Simulation summary

BEEF-vdW gives ZrIr2Cu [P4/mmm] a near-Fermi-level density of states (DOS, window half-width ≈ 0.2 eV) of 0.830 states/eV per atom, a ⟨v_F⟩ of 3.160 10⁵ m/s, a Drude ħω_p (rms average over x, y and z) of 4.400 eV, an in-plane Drude plasma frequency of 4.891 eV, a Drude plasma frequency for light polarized along c of 3.202 eV and a direction-averaged ρλ of 11.03 10⁻¹⁶ Ω m². WC gives tetragonal Au5 Cu1 [P4/mmm] a near-Fermi-level density of states (DOS, window half-width ≈ 0.2 eV) of 0.301 states/eV per atom.